Simulation summary

We ran HSE on ordered Hf₀.₅Ti₀.₅Se₂ (P2₁/m) (P21/m ordering, 25% unlike pairs) (remark: doubtful: it includes the strain energy of another functional's geometry) and found that its E − E(P21/m order, 50% unlike pairs) is -4.853 meV/atom.